DFT results

We ran PBEsol on a neutral O-site vacancy (V_O) (site 1 of 2) in orthorhombic PbZrO3 (lead zirconate) (space group No. 74) (30-atom supercell, elemental reference states) (remark: doubtful: this method may have relaxed the cell to another structure than the given one) and found that its E_f is 5.28 eV.

We ran PET-OMat-S+D3(BJ) (machine-learned potential) on a neutral As-on-Sb antisite in InAl4As4Sb (space group R3m) (40-atom cell, from the pure elements) and found that its E_f is -0.83 eV.

We ran PBEsol on a neutral Pd-site vacancy (V_Pd) in tetragonal F4PbPd (space group No. 140) (24-atom supercell, elemental reference states) and found that its E_f is 0.74 eV.

We ran r2SCAN on a neutral Y-on-Ge antisite (Y_Ge) (site 1 of 2) in tetragonal Ge5TeY8 (space group No. 82) (28-atom supercell, elemental reference states) and found that its E_f is 4.88 eV.

When the neutral C self-interstitial (C_i) in trigonal C2SiTaTi2 (space group No. 164) (48-atom supercell, elemental reference states) is calculated with r2SCAN, the E_f is 0.55 eV.

When neutral Cu in an interstitial position (Cu_i) in monoclinic MgNa4Se6Si2 (space group No. 5) (26-atom supercell, elemental reference states) is calculated with PBEsol, the E_f is 2.12 eV.

When a neutral Pt-site vacancy (V_Pt) (site 1 of 3) in tetragonal Ca2Ga3HfPt4 (space group No. 115) (30-atom supercell, elemental reference states) is calculated with HSE06 (remark: doubtful: it includes the strain energy of another functional's geometry), the E_f is 2.24 eV.

We ran PET-OMAD-S (machine-learned potential) on a neutral Ti-on-Cu antisite in TiPdCuIn (space group F-43m) (32-atom cell, from the pure elements) and found that its E_f is 0.27 eV.

We ran PBEsol on a neutral Ge-on-B antisite (Ge_B) in monoclinic BBa2Ge2Ir2 (space group No. 12) (28-atom supercell, elemental reference states) and found that its E_f is 0.57 eV.

We ran r2SCAN on a neutral Si-site vacancy (V_Si) in tetragonal CrSi (chromium monosilicide) (space group No. 129) (32-atom supercell, Cr-rich conditions) and found that its E_f is 2.07 eV.

We ran rev-vdW-DF2 on a neutral Ta-site vacancy (V_Ta) in hexagonal Se3TaTeW (space group No. 187) (36-atom supercell, elemental reference states) and found that its E_f is 2.56 eV.

We ran BEEF-vdW on a neutral Ti-on-Pd antisite in TiPd4 (space group I4/m) (30-atom cell, Pd-rich) (remark: doubtful: it includes the strain energy of another functional's geometry) and found that its E_f is 1.36 eV.

We ran MACE-MPA-0 (machine-learned potential) on a neutral Ca interstitial in Ba3CaRu2O9 (space group P63/mmc) (30-atom cell, from the pure elements) (remark: not the ground state) and found that its E_f is -0.90 eV.

When a neutral In-on-P antisite (In_P) (site 1 of 3) in monoclinic GaIn5P6 (space group No. 5) (36-atom supercell, elemental reference states) is calculated with SCAN+rVV10 (remark: doubtful: it includes the strain energy of another functional's geometry), the E_f is 2.73 eV.

We ran optB88-vdW on a neutral Ba-site vacancy (V_Ba) in trigonal BaCu2Ge2Y (space group No. 164) (24-atom supercell, elemental reference states) (remark: doubtful: it includes the strain energy of another functional's geometry) and found that its E_f is 3.64 eV.

We ran r2SCAN on a neutral P-site vacancy (V_P) (site 1 of 6) in triclinic Al3B2InP6 (space group No. 1) (24-atom supercell, elemental reference states) and found that its E_f is 3.84 eV.

We ran r2SCAN on a neutral Rh-on-Ga antisite (Rh_Ga) (site 3 of 3) in tetragonal Ca2Ga4NiRh3 (space group No. 115) (30-atom supercell, elemental reference states) and found that its E_f is 1.90 eV.

We ran r2SCAN+SOC on a neutral Bi-site vacancy (V_Bi) (next to 3 Al and 1 Ga) in rhombohedral ordered Ga0.5Al0.5Bi (space group No. 160) (28-atom supercell, elemental reference states) (remark: doubtful: it includes the strain energy of another functional's geometry) and found that its E_f is 2.09 eV.

When a neutral P-site vacancy (V_P) (next to 4 Nb and 2 Ta) in monoclinic AsNbPTa (space group No. 7) (32-atom supercell, elemental reference states) is calculated with HSE06 (remark: doubtful: it includes the strain energy of another functional's geometry), the E_f is 5.04 eV.

We ran HSE06 on a neutral In-on-Ti antisite (In_Ti) in tetragonal CHf2In2Ti4 (space group No. 139) (36-atom supercell, elemental reference states) (remark: doubtful: it includes the strain energy of another functional's geometry) and found that its E_f is 1.18 eV.

When a neutral Se-on-Te antisite (site 1 of 3) in Ga8Te3SeS4 (space group P1) (32-atom cell, from the pure elements) is calculated with r2SCAN+D4, the E_f is -0.60 eV.

We ran PET-MAD-S 1.6 (machine-learned potential) on a neutral Sb vacancy in Sc5Si2Sb (space group Fmmm) (32-atom cell, from the pure elements) and found that its E_f is 4.06 eV.

We ran r2SCAN on the neutral Se self-interstitial (Se_i) in monoclinic Cd3PbSe2Te2 (space group No. 6) (32-atom supercell, elemental reference states) and found that its E_f is 0.85 eV.

When a neutral Ta-site vacancy (V_Ta) in monoclinic Li3TaO4 (lithium orthotantalate) (space group No. 12) (48-atom supercell, elemental reference states) is calculated with HSE06 (remark: doubtful: it includes the strain energy of another functional's geometry), the E_f is 18.57 eV.

When a neutral Y-site vacancy (V_Y) (6-fold site) in rhombohedral BS3Te4Y8 (space group No. 166) (32-atom supercell, elemental reference states) is calculated with HSE06 (remark: doubtful: it includes the strain energy of another functional's geometry), the E_f is 2.67 eV.

We ran optB88-vdW on a neutral Mg-site vacancy (V_Mg) (4-fold site) in triclinic Al4Ga4Mg5 (space group No. 2) (26-atom supercell, elemental reference states) (remark: doubtful: it includes the strain energy of another functional's geometry) and found that its E_f is 1.01 eV.

We ran r2SCAN on a neutral Mn vacancy (site 2 of 2) in Cs2Mn3Te4 (space group Ibam) (36-atom cell, from the pure elements) (remark: not the ground state) and found that its E_f is 1.98 eV.

We ran LDA on a neutral Cs-site vacancy (V_Cs) in orthorhombic CsGaBr4 (cesium tetrabromogallate) (space group No. 62) (24-atom supercell, elemental reference states) (remark: doubtful: it includes the strain energy of another functional's geometry) and found that its E_f is 5.43 eV.

We ran PET-OMat-S (machine-learned potential) on a neutral Ga-site vacancy (V_Ga) (site 6 of 6) in trigonal Ga6NP5 (space group No. 156) (48-atom supercell, elemental reference states) and found that its E_f is 3.77 eV.

We ran SevenNet-0 (machine-learned potential) on a neutral As-on-Pd antisite (As_Pd) (site 1 of 3) in tetragonal As3Ba2Pd4Zn (space group No. 115) (30-atom supercell, elemental reference states) and found that its E_f is 0.81 eV.

When neutral H in an interstitial position (H_i) in tetragonal BiS4Sr3 (space group No. 139) (32-atom supercell, elemental reference states) is calculated with MACE-MPA-0 (machine-learned potential), the E_f is 0.10 eV.

When a neutral Ru-on-Ir antisite (Ru_Ir) in hexagonal IrRu5 (space group No. 189) (36-atom supercell, Ir-rich conditions) is calculated with r2SCAN, the E_f is 0.21 eV.